According to DFT-HSE06, Br adatom on free-standing monolayer 2H-MoTe2 (remark: such sites, shapes and spins missed their lab check) has a height of the Br atom above the outermost atomic plane (q = 0) of 2.63 Å, a q_Bader(Br), charge state 0 of -0.43 e, a total magnetic moment (spin only) in charge state -1 of 0.0 μB, a shortest Br–Te interatomic distance at charge -1 of 3.34 Å, a height of the Br atom above the outermost atomic plane (q = -1) of 2.66 Å and a q_Bader(Br), charge state -1 of -0.71 e.
According to HSE06 ΔSCF on r2SCAN+rVV10 geometries, a Cl atom (bonded to Zn of the surface) of reacted AlCl3 (split into AlCl2 (on O and Zn) and Cl (on Zn)) on hydroxylated wurtzite ZnO(0001) (5.6 bridging OH/nm²) (0.92 nm⁻² coverage) (remark: its lab check passed, but had no case like this; the slab has an unscreened polarization field; the slab's own field lowers the top's lines by roughly 0.2 eV against the substrate's; other products may be lower) has a Cl 2p3/2 binding energy (referenced to the vacuum level of the adsorbate-free surface, calibrated to one measured line) of 201.45 eV.
At the optB88-vdW//rev-vdW-DF2 level, the reaction Co(CO)4(g) + 2 SiH3CH3(g) → CoSi2(s) + 4 CO(g) + 2 H2(g) + 2 CH4(g) (remark: this method missed its lab check, putting depositions too far uphill) shows an electronic energy of reaction of 0.35 eV, a thermodynamic driving force as ΔG of reaction at 200 °C, each gas at 1 bar of -2.55 eV, a thermodynamic driving force as ΔG of reaction at 300 °C, each gas at 1 bar of -3.12 eV and a thermodynamic driving force as ΔG of reaction at 400 °C, each gas at 1 bar of -3.68 eV.
At the LAK on r2SCAN geometries level, an In atom (neighbours O at 2.13, 2.16, 2.19, 2.21 and 2.28 Å; H at 1.97 Å; nearest metal In at 3.23 Å; 1.97 Å from the defect) at an O vacancy holding one H (charge +1; as H on metal; the missing O was bonded to 4 In; nearest metals In at 2.2 Å, In at 2.3 Å, In at 2.3 Å, In at 2.4 Å and In at 3.6 Å) in amorphous In-Ga oxide (In:Ga = 3:1) (remark: such values missed their lab check, which had only other elements; a learned potential made the glass; the sign means little, as η is near 1) shows a nuclear quadrupole interaction constant C_Q(¹¹⁵In) of -103 MHz and an EFG tensor asymmetry of 0.93.
At the PBEsol on r2SCAN geometries level, interstitial Ti in Nb4N3 (space group I4/mmm) (remark: not checked against measurements) shows a heat of solution of Ti from bulk titanium of 5.43 eV.
At the DFT-PBEsol level, zinc-blende-type GaN alloyed with Zn and Sn at cation fractions of 4.17% and 4.17%, respectively (fully relaxed Ga44Zn2Sn2N48 supercell, one special quasi-random structure) (remark: not checked against measurements) shows a ΔE vs. wurtzite (B4) of 18.1 meV per formula unit.
According to HSE06 ΔSCF, a Ge atom (bonded to 3 Ge at 2.46 to 2.51 Å; 0.0 Å from the defect's centre; 2.0 Å into the Ge from the interface) at a Ge dangling bond (backed by three Ge) (charge -1; 2.0 Å into the Ge from the interface) in a stack of model 2 of the GeO2/Ge(001) interface (remark: atoms' shifts narrowly missed their lab check; one small model of the interface) has a germanium 2p core-electron binding energy relative to its average inside the Ge with the defect absent of -1.17 eV.
At the r2SCAN+rVV10 level, the etch step F2(g) → F (on a further Ge and a further Ge) + F (on the site's neighbour Ge), with the surface's Ge-Ge parted (the first reaction of F2 near the Si-Ge back bond of (*Ge)(*GeF)(*Si)SiF) on (2×1) Si0.5Ge0.5(100) with one fluorine atom chemisorbed on each atom of the surface dimers (near the site: one Ge that starts bonded to Si at 2.39, Ge at 2.44, Ge at 2.44 and Ge at 2.45 Å, 1.22 nm² cell) (remark: one random arrangement of the alloy) shows a TS bond distance of the F–F bond cleaved in the reaction of 1.45 Å.
At the DFT-HSE06 level, P on Si's site next to P on Si's site in HfSiO4 (space group I41/amd) (charge -1, spin 1/2, about C1 symmetry, nucleus: O with 1 P at 1.72 Å and 2 Hf at 2.11 to 2.12 Å, 1.72 Å from the atom with the most spin, the higher in isotropic coupling's size of 2 such) (remark: this charge is never the stable one) shows a ¹⁷O principal hyperfine coupling constant (smallest in magnitude) of -87.2 MHz, a ¹⁷O principal hyperfine coupling constant (middle by magnitude) of -87.5 MHz, a ¹⁷O principal hyperfine coupling constant (largest in magnitude) of -139 MHz and a core-polarization contribution to the ¹⁷O isotropic hyperfine coupling constant of 12.5 MHz.
According to r2SCAN ΔSCF, an added O atom (bonded to 6 Ti at 2.06 to 2.15 Å; 2.0 Å into the electrode from the electrode's outer plane) at O on C's site (2.0 Å into the electrode from the electrode's outer plane) in a stack of amorphous HfO2 film with Ti3AlC(001) top and bottom electrodes (remark: atoms' shifts narrowly missed their lab check; one small model of the interface; the stack's own moments are left out; the shift's zero is unsure by a few tenths of an eV; includes this model's interface dipole) has an E_B(O 1s) − ⟨E_B⟩(O 1s in defect-free amorphous HfO2, 3–5.5 Å from the metal) of 0.81 eV.
According to DFT-r2SCAN, Al on Mg's site next to B on Mg's site in MgO (space group Fm-3m) (charge +2) (remark: such values missed their lab check, which had only other elements) has a ΔE_B(Mg 2p) w.r.t. perfect bulk (initial-state approx., 1 atom, 3.1 Å from defect center) of 0.96 eV, an initial-state Mg 2p core-level binding-energy shift relative to the perfect crystal, averaged over 2 atoms 3.6 Å from the defect center of 1.00 eV and a ΔE_B(Mg 2p) w.r.t. perfect bulk (initial-state approx., 1 atom, 4.2 Å from defect center) of 1.02 eV.
According to rev-vdW-DF2, an ordered monolayer of the aminosilane C15H35NOSi (O-H* + R-SiMe2(NMe2) → O-SiMe2R* + HNMe2, R = 11-hydroxyundecyl) on (0001) surface of β-Si3N4 with OH and NH coverages of 6.0 and 6.0 nm⁻² (2 molecules/nm², 1 per cell) has a number of gauche defects in the chains of 0 per cell, an average number of bonds to the surface of 1 per molecule and an adsorbate–surface Si–O bond length of 1.68 Å.
According to PBEsol ΔSCF on r2SCAN+rVV10 geometries, a surface Rh atom (bonded to 9 Rh, and to C of the adsorbate; level with the adsorbate-free surface's top heavy atom) beside intact adsorbed RuCp2 on Rh(111) (clean surface) (1.01 nm⁻² coverage) (remark: its lab check passed, but had no case like this; partly dissociated, with a bond stretched by over 18%; at best metastable, as a reacted form is lower) has a Rh 3d5/2 core-level binding energy (CLBE, Fermi-level reference, aligned to one measured peak) of 307.02 eV and a Rh 3d5/2 binding energy shift relative to the substrate peak of -0.20 eV.
According to LAK on r2SCAN geometries, an O atom (bonded to 3 Ga; 3.92 Å from the defect) at interstitial H (charge +1; as a hydroxyl; nearest metals Ga at 2.4 Å, Ga at 2.5 Å, Ga at 2.6 Å, Ga at 2.8 Å and Ga at 3.1 Å) in amorphous In-Ga oxide (In:Ga = 1:5) (remark: such values missed their lab check; a learned potential made the glass; includes a lasting rearrangement of the glass) has a ¹⁷O C_Q of 5.36 MHz.
According to rev-vdW-DF2, the dissociation step Mo(NH3)(PF3)(ad) → Mo(PF3)(ad) + NH3(ad) on β-Mo2N(001) with mixed Mo/N termination (remark: this method puts whole depositions too far uphill; the program warned about an electronic state) has a reaction energy with each species adsorbed separately of -0.33 eV.
According to DFT-r2SCAN, an O atom (bonded to 1 In, 1 Ga and 1 Zn; 3.06 Å from the defect) at interstitial H (charge -1; as H on metal; nearest metals In at 1.8 Å, In at 1.9 Å, In at 2.8 Å, Ga at 3.1 Å and In at 3.5 Å) in amorphous In-Ga-Zn-O (In:Ga:Zn = 5:1:6) (remark: such values missed their lab check; a learned potential made the glass; usually not the lowest form at this charge; includes a lasting rearrangement of the glass) has a ¹⁷O C_Q of 5.77 MHz and an EFG tensor asymmetry of 0.45.
According to DD-r2SCAN, Zn at a substitutional site next to a F interstitial in diamond cubic Si (lowest-energy configuration for each charge state) has a lowest of the three principal elastic dipole components, charge -1, Fermi level pinned to the VBM (positive = lattice dilation) of 5.8 eV, an intermediate principal value of the force dipole tensor (elastic dipole, positive for dilation of the crystal) in the -1 charge state, E_F at the valence band top of 6.3 eV and a maximum principal elastic dipole, charge -1, E_F − E_VBM = 0 (positive for expansion) of 15.4 eV.
At the rev-vdW-DF2 level, the reaction Al(CH3)2F* → Al(CH3)2* + F* on Al-terminated NiAl(100) shows a stretched Al-F bond length in the TS geometry (bond breaking) of 3.29 Å, a magnitude of the imaginary frequency at the transition state in the rigid-slab approximation of 50 cm⁻¹ and a ΔZPE‡ (forward) of -0.03 eV.
At the r2SCAN+rVV10 level, antipolar orthorhombic (Pbca) ZrO2 with Sn on 6.25% of the cation sites (clamped to the polar phase's (111) plane at +2% biaxial strain, in its own lowest orientation, one quasi-random Zr30Sn2O64 cell) shows a cell volume normalised by the number of cation sites of 34.49 Å3 and an average in-plane stress (positive = tensile, negative = compressive) of 8.2 GPa.
At the LAK on r2SCAN geometries level, an O atom (bonded to 4 In; to 3 In and 1 Ga without the defect; 3.39 Å from the defect) at an O vacancy with one H 2.5 Å away (charge -1; as H on metal; the missing O was bonded to 3 In and 1 Ga; the metals nearest to the vacant site are Ga at 1.6 Å, In at 2.1 Å, In at 2.2 Å, In at 2.4 Å and In at 3.6 Å) in amorphous In-Ga-Zn-O (In:Ga:Zn = 10:1:1) (remark: such values missed their lab check; a learned potential made the glass; the structure isn't a minimum in HSE06; metals trap two of the electrons, and in HSE06 such forms are almost never as stable as charge +1) shows a ¹⁷O C_Q of -1.73 MHz.
According to ωB97M-V/SMD//B3LYP-D4, the cleavage of the Ti–O bond by aqueous HF2⁻ in the TiF3-OTi(OH)3 cluster model of TiO2 (3 extra explicit H2O, [etchant] = 1 M, incoming ligand coordinates to the metal first) (remark: this method missed its lab check; includes the metal's uptake of water; the metal may hold too few waters; forms with a further bridge, which can be much lower, were left out) has a ΔE_el(separated reactants → reactant complex) of -121.9 kJ/mol, an electronic energy ΔE of transition state 1 (hydrogen transfer and Ti–F bond formation) referenced to the free reactants of -104.2 kJ/mol, an electronic energy of intermediate I1 (bond retained, non-aqua ligand newly attached to the metal) measured from the separated-reactant limit of -169.3 kJ/mol and an electronic energy change from separated reactants to the second intermediate, in which the metal has gained a ligand other than water and the bond is still intact of -190.0 kJ/mol.
According to HSE06 on r2SCAN geometries, P_B at the P core of the 30° Shockley partial dislocation in BP (space group F-43m, cubic) (Burgers vector 1/6⟨112⟩, line along ⟨110⟩, glide plane (111), core structure: glide set, with its core atoms paired along the line, one defect per 12.8 Å of line) (remark: not checked against measurements) has an ε(+1/0) − E_VBM in the bulk of 1.65 eV.
At the r2SCAN+rVV10 level, wurtzite AlN with Mg on 12.5% of the cation sites and Hf on 12.5% of the cation sites, with the dopants filling adjacent basal planes in turn (stress-free, Al36Mg6Hf6N48 cell, uniform polarization reversal through the layered hexagonal structure) shows an average anion displacement relative to the cations of 1.231 Å and a mean effective charge of an anion over its switching displacement of -2.90 e.
At the LAK ΔSCF on r2SCAN geometries level, the O atom (of those within 4 Å) whose 1s level changes most at interstitial H (charge -1) in amorphous In-Ga-Zn-O (In:Ga:Zn = 5:1:3) (remark: not checked against measurements; a learned potential made the glass; without the cell's charged background, about 0.2 eV higher per unit of positive charge; some sites include a lasting rearrangement of the glass; most sites probably have a lower form) shows an O 1s core-level shift (CLS) averaged over the 3 sites with 1 In, 1 Ga and 2 Zn as bonded neighbours, referenced to the mean O binding energy in the defect-free film of -0.02 eV.
According to DFT-HSE06, a Ti interstitial in AlGa3P4 (space group P-43m, cubic) (atomically ordered alloy, each species in equilibrium with its pure elemental phase) (remark: a lower state may be missing; a hybrid suits this metal reservoir poorly; not checked against measurements) has a defect formation enthalpy with the Fermi energy at midgap of 1.43 eV, a ground-state defect charge for E_F − E_V = E_g/2 of 1 e, a formation energy in the +3 charge state with the Fermi level at the valence band maximum of -0.65 eV, a formation energy in the +2 charge state with the Fermi level at the valence band maximum of -0.50 eV, a formation energy in the +1 charge state with the Fermi level at the valence band maximum of 0.28 eV and a formation energy in the 0 charge state with the Fermi level at the valence band maximum of 2.39 eV.
According to HSE06 on r2SCAN geometries, an In atom (bonded to 5 O; 3.08 Å from the defect) at an O vacancy holding one H (charge +1; as H on metal; the missing O was bonded to 3 In; nearest metals In at 2.1 Å, In at 2.3 Å, In at 2.5 Å, In at 3.1 Å and In at 3.2 Å) in amorphous In-Ga-Zn-O (In:Ga:Zn = 4:1:1) (remark: such values missed their lab check, which had only other elements; a learned potential made the glass) has a nuclear quadrupole interaction constant C_Q(¹¹⁵In) of 341 MHz.
According to optB88-vdW//rev-vdW-DF2, the SiH3SiH2 adsorbate on Mo(110) precovered with acetylacetonate (acac) at an areal density of 2.3 nm⁻² (1.75 nm² cell, acac: acetylacetonate) (remark: the same calculation in rev-vdW-DF2 missed its lab check on clean surfaces; an adsorbed state may be short-lived; the layer has a lower arrangement that the search missed) has a formation energy w.r.t. SiH4(g) + H2(g) of -1.73 eV.
At the r2SCAN with HSE06 band edges level, a P dopant on an O site in rutile GeO2 (space group P42/mnm, tetragonal) (μ_P − μ_P(elemental) = 0 eV, μ_O − μ_O(elemental) = 0 eV) (remark: an unsure finite-size correction; not checked against measurements) shows a formation energy in the +7 charge state with the Fermi level at the valence band maximum of -5.26 eV, a formation energy in the +6 charge state with the Fermi level at the valence band maximum of -3.81 eV and a defect formation enthalpy with the Fermi energy at midgap of 5.69 eV.
According to transition-state theory with Eckart tunneling on r2SCAN-D4//ωB97X-D3(BJ), the gas-phase protolysis W(CH3)6 + HCOOH → W(HCOO)(CH3)5 + CH4 (remark: the same calculation in ωB97M-V missed its lab check on rates) has a common logarithm of the high-pressure limiting rate coefficient in cm³ molecule⁻¹ s⁻¹ at 100 °C of -16.8, a common logarithm of the high-pressure limiting rate coefficient in cm³ molecule⁻¹ s⁻¹ at 200 °C of -16.7, a common logarithm of the high-pressure limiting rate coefficient in cm³ molecule⁻¹ s⁻¹ at 300 °C of -16.6 and a common logarithm of the high-pressure limiting rate coefficient in cm³ molecule⁻¹ s⁻¹ at 400 °C of -16.5.
According to optB88-vdW//rev-vdW-DF2, SiH2Cl2 adsorbed on Si-terminated MnP-type RhSi(011) (axes b < a < c) precovered with 20.2 Rh per nm² (1.58 nm² surface supercell) (remark: the same calculation in rev-vdW-DF2 missed its lab check on clean surfaces; an adsorbed state may be short-lived; it may split as it lands) has a ΔE_ads (negative for stable adsorption) of -0.92 eV.
According to HSE06-D3(BJ)//r2SCAN+rVV10, the ligand transfer O* + CF4 → O-CF3* + F*, which hands F to a top Sn atom (originally bonded to 5 O) on (110) face of rutile SnO2 without adsorbates (surface unit cell of 1.29 nm²) (remark: not checked against measurements; sensitive to the slab's thickness) has an activation energy from the adsorbed state of 2.09 eV, an E_TS relative to the separated reactants of 1.78 eV, an E_b,rev of 3.68 eV and a maximum energy climb along the reaction path, from any state to a later one of 2.09 eV.
According to r2SCAN+rVV10 on rescaled r2SCAN geometries, the bound Br–vacancy pair, with the vacancy on the N site, in ZrN (space group Fm-3m, cubic) (remark: not checked against measurements; the small cell strains the interstitial, raising its energy) has a base-10 logarithm of the number of vacancies per host atom needed to bind half of the bromine atoms at 100 °C of -80.4, a base-10 logarithm of the number of vacancies per host atom needed to bind half of the bromine atoms at 400 °C of -44.3 and a base-10 logarithm of the number of vacancies per host atom needed to bind half of the bromine atoms at 800 °C of -27.6.